Computed values

We ran r²SCAN on calcium pyrotantalate (Ca$_2$Ta$_2$O$_7$) (#227) and found that its Fröhlich polaron coupling constant α$_e$ of conduction-band electrons is 2.50, its large electron polaron binding energy is 200.0 meV, its large-polaron mass m$_{pol}$ (electrons) is 1.310 m_e, its Fröhlich coupling constant for holes is 4.25, its E$_b$ of the large hole polaron is 349.0 meV and its phonon-renormalized hole mass (Fröhlich polaron) is 7.218 m_e.
When RhPd$_2$Bi (#51) is calculated with r²SCAN+rVV10, the mass per unit volume is 13.23 g/cc, the formation energy with respect to competing phases is 62 meV/atom, the cohesive energy (E$_{coh}$) is 4.46 eV/atom and the electronic DOS g(E$_F$) is 0.50 per eV per atom.